First-principles data

crystal  case  method  remark  result
the aqueous equilibrium [Sb(OH)4]⁻ + Cl⁻ + H⁺ ⇌ [SbCl(OH)3]⁻ + H2O  -  ωB97M-V/SMD//B3LYP-D4 with 12 explicit outer waters plus a DLPNO-CCSD(T) correction found without them  not checked against measurements, and ωB97M-V/SMD's mean absolute error on binding constants is 1.8 log units  log K at 25 °C 11.3
clean Ru(0001) surface  reaction [C4H10O3P]H* + Hf(NEtMe)4 → [C4H10O3P]Hf(NEtMe)3* + HNEtMe (Hf(NEtMe)4 = tetrakis(ethylmethylamido)hafnium) at a full inhibitor layer of butylphosphonic acid (bound by BuPO3H2 → PC4H10O3* + ½ H2; 5.7 per nm²), less one molecule per cell,, 1.57 nm² periodic slab model  rev-vdW-DF2//r²SCAN+rVV10  not checked against measurements; a higher saddle may lie on the way; from a constrained structure, not a true saddle; the reference layer relaxed to a lower form  energy of the transition state with respect to the separated reactants 1.75 eV; barrier height measured from the adsorbed state 2.36 eV
zinc oxide (ZnO)  silicon on the zinc site, charge +2, atom: O with 1 Si at 1.66 Å and 3 Zn at 2.14 to 2.15 Å, 1.7 Å from the defect  r²SCAN  -  net Bader charge on O in the ground state -1.49 e; shift in the QTAIM atomic charge of O from its value in the defect-free crystal -0.22 e
Al(C2H5)2Cl(a) → Al(C2H5)2(a) + Cl(a) on the Al-terminated (110) face of Al3Ti  -  r²SCAN+rVV10//rev-vdW-DF2  this method puts whole depositions too far uphill  reaction energy at infinite separation of the adsorbed species 0.00 eV